First-principles data

With DD-PBE0 on HSE06 geometries, we obtain for Fe on Al's site in α-Al2O3 [R-3c] (charge -2, spin 3/2, about C3 symmetry, nucleus: O with 4 Al at 1.85 to 1.97 Å, 3.23 Å from the atom with the most spin, mean of 3 alike) an isotropic ¹⁷O hyperfine coupling a of -0.26 MHz, an axial ¹⁷O hyperfine coupling b (A∥ = a + 2b) of -0.38 MHz, a quadrupole coupling eQVzz/h of ¹⁷O of 2.32 MHz and a net spin on the atom (in its Voronoi cell) of 0.003 electrons.